Calculated properties

* H migration toward the Si-terminated (110) face of Mo3Si from below, the weakest-bound atom of a 10.3 H atoms/nm² adlayer (7 per cell), others kept on the surface, from its most stable site 2.15–4.3 Å deep to its most stable site within 2.15 Å below the surface, tunnelling neglected: rev-vdW-DF2 + harmonic transition-state theory (remark: not checked against measurements) base-10 logarithm of the rate constant in s⁻¹ at 200 °C 10.1, base-10 logarithm of the rate constant in s⁻¹ at 300 °C 10.6, base-10 logarithm of the rate constant in s⁻¹ at 400 °C 11.1
* α-Al2O3, Zn at the Al position next to an Al vacancy, charge -1, spin 3/2, about C1 symmetry, nucleus: O with 3 Al at 1.82 to 2.01 Å and 1 Zn at 2.13 Å, 5.6 Å from the atom with the most spin: HSE06 (remark: the ground state is unsure) isotropic hyperfine interaction with the oxygen-17 nucleus -8.43 MHz, axial component of the ¹⁷O hyperfine tensor, (A∥ − A_iso)/2 -5.77 MHz, quadrupolar coupling constant χ of oxygen-17 2.44 MHz, asymmetry parameter η 0.45, site spin magnetisation (Voronoi-cell integration) 0.099 electrons, integrated s spin density inside the atomic PAW sphere 0.004 electrons
* hafnon (HfSiO4), Ti at the Hf position next to an interstitial H atom, charge 0, spin 1/2, about C1 symmetry, nucleus: Ti with 8 O at 2.03 to 2.33 Å, part of the defect and with the most spin: HSE06 (remark: not checked against measurements) C_Q(⁴⁷Ti) 71.0 MHz, asymmetry parameter η 0.27
* reaction MoCp(CO)2(NO)* → Mo(CO)2(NO)* + (Cp)* on Mo(110) precovered with 9.1 CO per nm², slab cell with a surface area of 1.75 nm²: harmonic transition-state theory on optB88-vdW//rev-vdW-DF2 (remark: the same calculation in rev-vdW-DF2 missed its lab check on clean surfaces' barriers; a lower path may have been missed; any barrier to entering the layer is left out; only an estimate, as no saddle converged; may be too fast, as any rise to the separated fragments isn't counted) decadic logarithm of the reactive sticking coefficient at 300 °C in the absence of blocking by the layer -0.7
* α-cristobalite SiO2(101) surface with 4.9 single silanol groups per nm², band of the Hf-O stretch of O bonded to C and Hf (mixed with the rock of CH3 bonded to C; skeletal bend at CH bonded to two C and O; 2 modes per cell) at the reacting site after the step O-H* + Hf(OiPr)4 → O-Hf(OiPr)3* + iPrOH, 1.6 nm² per periodic cell: rev-vdW-DF2 (remark: such values missed their lab check in r2SCAN+rVV10; the product may have lower forms) mean harmonic wavenumber weighted by IR intensity 556 cm^-1
* isolated Mo_ad on Au(111) (biaxial tension, ε = 1.5%): RPBE (remark: the same calculation in r2SCAN+rVV10 missed its lab check on metal adatoms) energy of adsorption from the free atom (negative for stable adsorption) -2.111 eV
* amorphous mixed oxide of indium, gallium and zinc in the atomic proportions 5:1:6, O atom (bonded to 1 In and 2 Zn; to 2 In and 2 Zn without the defect; 3.49 Å from the defect) at an O vacancy with one H 3.2 Å away (charge -1; as H on metal; the missing O was bonded to 1 In, 1 Ga and 1 Zn; the metals nearest to the vacant site are In at 1.7 Å, In at 2.0 Å, In at 2.3 Å, Zn at 2.3 Å and Zn at 3.7 Å): r²SCAN (remark: not checked against measurements; a learned potential made the glass; the structure isn't a minimum in HSE06; metals trap two of the electrons, and in HSE06 such forms are almost never as stable as charge +1; without the cell's charged background, about 0.2 eV higher per unit of positive charge; with the core hole its sign may differ) O 1s binding energy shift in the initial-state approximation, relative to the O mean in the pristine film 0.08 eV, initial-state O 1s core-level binding energy shift relative to the same atom in the defect-free structure -0.35 eV
* amorphous InGaO_x (In/Ga = 1/1), hydroxyl's O at interstitial H (charge -1; with two electrons trapped on metals): HSE06 on r2SCAN geometries (remark: such values missed their lab check; a learned potential made the glass; some sites may ionize in a larger cell; some sites aren't minima in HSE06; most sites include a lasting rearrangement of the glass; most sites are probably less stable than at charge +1) ¹⁷O NMR quadrupolar coupling magnitude abs(C_Q), averaged over 32 sites 5.36 MHz, smallest absolute ¹⁷O quadrupole coupling constant C_Q among 32 sites 3.10 MHz, unsigned ¹⁷O QCC (C_Q), max. over 32 sites 7.09 MHz, ¹⁷O NQCC (C_Q) magnitude scatter (1σ, N = 32 sites) 1.04 MHz, mean absolute value of C_Q(O-17) over the 3 sites bonded to 2 Ga 6.14 MHz, mean absolute ¹⁷O NQCC (C_Q) for the 9 sites with a first coordination shell of 2 In and 1 Ga 5.26 MHz
* β-Ga2O3, C at the O position next to Ge at the Ga position, charge 0, spin 1/2, on the Ga site with 4 O at a mean 1.84 Å and the O site with 3 Ga at a mean 1.87 Å, about C1 symmetry, nucleus: O with 1 Ge at 1.81 Å and 3 Ga at 2.03 to 2.22 Å, 2.96 Å from the atom with the most spin: HSE06 PAW-sphere p spin population of the atom 0.007 electrons
* hexagonal BN, Be at the B position next to Be at the B position, at the measured lattice, charge +1, spin 3/2, about C1 symmetry, nucleus: B with 3 N at 1.43 to 1.45 Å, 1.43 Å from the atom with the most spin: HSE06 (remark: in a test radical the isotropic part was over 25% off the all-electron value) smallest-magnitude principal value of the ¹¹B hyperfine tensor -6.04 MHz, intermediate-magnitude principal value of the ¹¹B hyperfine tensor -9.68 MHz, principal ¹¹B hyperfine coupling constant with the largest absolute value -10.7 MHz, core spin-polarisation contribution to the ¹¹B Fermi contact term 0.81 MHz
* ZnTe in F-43m, #216, Ni at the Zn position, net magnetization 2 μB (q = 0), 1 μB (q = -1): r²SCAN (remark: such values missed their lab check) Franck–Condon shift d_FC in charge state 0, from the geometry of charge state -1 0.14 eV, dimensionless Huang–Rhys coupling constant S for the defect relaxing in charge state 0 from its charge -1 geometry 12, effective harmonic phonon energy of the q = 0 potential energy curve in the 0/-1 configuration coordinate diagram 11 meV, Franck–Condon shift d_FC in charge state -1, from the geometry of charge state 0 0.14 eV, dimensionless Huang–Rhys coupling constant S for the defect relaxing in charge state -1 from its charge 0 geometry 11, effective harmonic phonon energy of the q = -1 potential energy curve in the 0/-1 configuration coordinate diagram 11 meV
* ionization equilibrium [Fe(H3SiO4)(H2O)5]⁺ ⇌ H⁺ + [Fe(H3SiO4)(OH)(H2O)4] in aqueous media, ligand, in any protonation state: silicate: PBE0-D3(BJ)/SMD//B3LYP-D4 with no outer waters and a literature proton hydration energy (remark: the same calculation in ωB97M-V/SMD missed its lab check; the method's mean absolute error on like measurements is 4.1 log units) acid dissociation constant (pKa) at 25 °C 12.7
* non-crystalline MgSiO3, reaction Si-O + H2 → Si-H + H-O of one molecule with one Si-O bond, for cleavage of an individual 1.56 Å Si–O bond chosen for a low-lying transition state, target Si bearing 4 O, departing O shared by 1 Si and 1 Mg, bridging angle 144°: PBE0-D3(BJ) on r2SCAN+rVV10 geometries (remark: barely checked against measurements; a learned potential made the glass; probably about 0.2 eV too low, to judge by coupled cluster on molecules; the search is unsure in glasses with a metal; includes the molecule's move from another atom, where it may react more easily; the attacked bond doesn't fully break) energy barrier relative to the most stable pre-reaction complex at the bond 1.72 eV
* monoclinic HfO2, interstitial Fe atom, net magnetization 3 μB (q = +1), 2 μB (q = 0): HISS (remark: one vibration describes it poorly; from an extrapolated curve; such values missed their lab check) dimensionless Huang–Rhys coupling constant S for the defect relaxing in charge state 0 from its charge +1 geometry 45
* Ni3Si in Pm-3m, #221, interstitial Pd atom: optB86b-vdW on r2SCAN geometries (remark: not checked against measurements; it pushes an atom of Ni off its site) Pd defect formation energy (reference: elemental bulk Pd) 3.48 eV
* α-Sb2Te3, Pb at the Sb position, chemical potentials referenced to the elemental phases: rev-vdW-DF2 with HSE06 band edges (remark: an unsure finite-size correction; not checked against measurements) formation energy with the Fermi level at midgap -0.55 eV, preferred defect charge q with the electron chemical potential at mid-gap -1 e
* non-crystalline Hf2Si2O5N2, reaction Si-N + H2 → Si-H + H-N of one molecule with one Si-N bond, minimum encountered when sampling such bonds: r2SCAN on r2SCAN+rVV10 geometries (remark: barely checked against measurements; a learned potential made the glass; probably about 0.2 eV too low, to judge by coupled cluster on molecules; the search is unsure in glasses with a metal; the attacked bond doesn't fully break; a higher saddle may lie on the way) saddle-point energy (isolated molecule + pristine glass taken as zero) 1.48 eV
* reaction Ir(EtCp)(chd)* + O* → Ir(EtCp)* + cyclo[CH(O)CHCH2CH2CHCH]* on Ir(211) precovered with 7.7 O per nm², 1.82 nm² cell, chd: 1,3-cyclohexadiene: rev-vdW-DF2 (remark: this method missed its lab check on clean surfaces' barriers; an adsorbate's ring lies on the surface, and has nearly left its metal; the barrier may be too high, as the path starts above the reactants' lowest state; the path may rise further; only an estimate, as no saddle converged; further bonds break past the saddle) activation barrier from reactants adsorbed at infinite separation 3.01 eV
* O-site C near the a-HfO2/a-InGaZnO4 interface, in the amorphous InGaZnO4, 0.9 Å away from interface 1: HSE06 (remark: one site in one model; shallow levels aren't counted; includes a wider rearrangement of the stack; its depth differs with its charge) lowest-formation-energy charge state with the Fermi level at the valence band edge of amorphous InGaZnO4 6 e, stable defect charge for the Fermi level at the bottom of the conduction band of amorphous InGaZnO4 4 e
* aqueous Si-F bond hydrolysis in the halogen-etched Si model cluster Si(SiH3)3-F, neat H₂O, associative path, 4 added explicit H₂O: r2SCAN-D4/SMD//B3LYP-D4 (remark: this method missed its lab check; the change with temperature is unreliable) decadic logarithm of the Eyring–Polanyi rate per bond in s⁻¹ at 80 °C in neat water 1.2, decadic logarithm of the Eyring–Polanyi rate per bond in s⁻¹ at 160 °C in neat water 1.5
* polar orthorhombic HfO2 (space group 29) with cation-site Sc at 12.5% and compensating O vacancies on 3.12% of the O sublattice, (111)-oriented film at -2% biaxial strain, single Hf28Sc4O62 special quasirandom structure, lowest unconstrained polarization-switching path found for 32 formula units: HSE06 on r2SCAN+rVV10 geometries (remark: not checked against measurements) polarization reversal barrier 31.9 meV per formula unit
* bimolecular gas-phase insertion step GeH2 + SiH3N(CH3)2 → CH3N(CH3)SiH2GeH3: PBE0-D3(BJ)//ωB97X-D3(BJ) (remark: the same calculation in ωB97M-V missed its lab check on activation energies; part of the path wasn't followed, so the barrier may be higher) enthalpy of activation at 298 K measured from the separated reactants along the singlet path -74.7 kJ/mol
* NbB2 in P6/mmm, #191, interstitial Si atom: r²SCAN (remark: not checked against measurements; the ideal crystal is unstable in this method; it pushes an atom of B off its site) Si defect formation energy (reference: elemental bulk Si) 7.69 eV
* an O vacancy with added H near the interface of Al-doped HfO2/SiO2 on Si(001), 0.5 Å into the amorphous SiO2 from interface 2, the first interface of SiO2 with HfO2: HSE06 (remark: one site in one model; not checked against measurements) binding energy of H relative to a free H atom (positive if bound), charge state 0 before and after binding 0.78 eV
* reaction CN* → C* + N* on Al/Cu-terminated θ-CuAl2(101): rev-vdW-DF2 (remark: the saddle has no imaginary mode on a rigid slab; the surface itself rearranges) length of the breaking C-N bond in the transition state 2.17 Å, q_Bader(ads) at the TS -3.91 e, zero-point energy correction to the forward activation energy -0.07 eV
* bare silicon (100) with p(2×2) dimer buckling, one impact of a neutral 25 eV C atom, perpendicular incidence, nominal impact point 0.1 Å from the topmost Si, incidence axis 0.10 Å from Si in the top layer and 1.82 Å from Si 1.4 Å below that layer, T_s = 0 K: r²SCAN (remark: not checked against measurements; not converged with the k-mesh; one trajectory, not a mean) residual energy change ΔE (relaxed slab and departed species at rest minus unperturbed slab and free projectile) 4.84 eV
* MoSi2 in I4/mmm, #139, unsupported 1.19-nm-thick nanosheet with (101) faces, made, 12-atomic-layer slab, Si-terminated on both sides, unrelaxed spacing of 0.99 Å to the subsurface Mo layer, ordered N adlayer of 7.4 atoms/nm² on the top surface: r²SCAN (remark: partly reconstructed from the ideal cut) vertical distance of nitrogen above the slab's uppermost atom 0.38 Å, minimum distance between adsorbed N and its nearest Si neighbor 1.78 Å, minimum distance between adsorbed N and its nearest Mo neighbor 2.08 Å
* excess carbon atom in a-Ti35Si22N43, in one cell, at the highest saddle of the easiest endless path, with nearby atoms Si 1.77, Ti 1.94, Ti 1.98 Å away: r²SCAN (remark: a learned potential made the glass) imaginary mode frequency of C, lowest of three, host atoms frozen 94 cm^-1, intermediate of the three vibrational eigenfrequencies of the C atom in a static host 523 cm^-1, vibrational frequency ν_max of C (highest of 3 modes, fixed host) 905 cm^-1
* Al3Ir in P6_3/mmc, #194, unsupported 1.93-nm-thick nanosheet with (0001) faces, made, 15 atomic planes thick, aluminum outermost on each side, initially 1.32 Å from the aluminum–iridium plane beneath: RPBE on rescaled r2SCAN geometries max. site magnetic moment 0.13 μ_B, lowest site magnetic moment (largest moment taken as positive) 0.00 μ_B, signed sum of atomic magnetic moments in the 20-atom cell 0.50 μ_B
* the aqueous conversion of [Fe(C10H12N2O8)(OH)]²⁻ (pentagonal bipyramidal, sextet, ligand bound by 2 amine N and 4 carboxyl O) to [Fe(C10H12N2O8)(OH)]²⁻ (octahedral, sextet, ligand bound by 2 amine N and 3 carboxyl O), ligand, in any protonation state: ethylenediaminetetraacetate: ωB97M-V/SMD//B3LYP-D4 with 12 explicit outer waters and a learned potential's vibrations (remark: not checked against measurements; unsure by about 10 kJ/mol) change in standard Gibbs free energy at 25 °C 8.0 kJ/mol
* Ta in Im-3m, Cr migration by the interstitial mechanism: optB86b-vdW on r2SCAN geometries (remark: not checked against measurements) solution energy at the highest saddle point, relative to bulk Cr 3.95 eV
* RuO2 in P4_2/mnm, #136, chlorine trapped by the ruthenium vacancy, Cl adjacent to 1 O: r²SCAN (remark: run without spin, though r2SCAN would give the crystal moments) Cl LVM energy (lowest of 3 modes, fixed host) 31 meV, Cl vibrational energy ħω (middle of three modes, frozen host lattice) 31 meV, highest vibrational mode energy ħω of Cl (host atoms fixed) 51 meV